First-principles data

trigonal Nb3SnS7Se [P3m1, #156]; rVV10; E_f -0.86 eV/atom
InAl2Sn [Fm-3m]; DFT-PBEsol; E_f 0.16 eV/atom
SrCu [R-3m]; rSCAN; E_f -0.07 eV/atom
orthorhombic NbNiIrPt [Pmmm, #47]; hybrid DFT (HSE06); E_f -0.56 eV/atom
trigonal PbSi5C4Ge2 [P3m1, #156]; DFT (r2SCAN); E_f 0.42 eV/atom
orthorhombic LaScN2 [Cmmm, #65]; DFT (r2SCAN); E_f -1.60 eV/atom
Tl2Al2SeTe3 [P3m1]; r2SCAN+rVV10; E_f -0.31 eV/atom
orthorhombic Li2MgCl4 [Cmmm, #65]; r2SCAN+D3(BJ); E_f -2.18 eV/atom
VW2CN2 [C2]; vdW-DF-C09 (remark: doubtful: it includes the strain energy of another functional's geometry); E_f -0.88 eV/atom
orthorhombic Hf2TiZr6Ag3 [Cmmm, #65]; LAK (remark: doubtful: it includes the strain energy of another functional's geometry); E_f 0.03 eV/atom
orthorhombic W4SiGe7 [Imm2, #44]; r2SCAN+SOC; E_f 0.10 eV/atom
trigonal Pt2S3Te [P3m1, #156]; rVV10; E_f -0.38 eV/atom